Computed values

- TiMoSn (P63/mmc): DFT-r2SCAN maximum local magnetic moment 0.95 μB, magnetization 0.37 T, modulus of the electron spin polarization P(EF) 11 %, energy of the lowest non-ferromagnetic order relative to the ferromagnetic state 5.1 meV per magnetic atom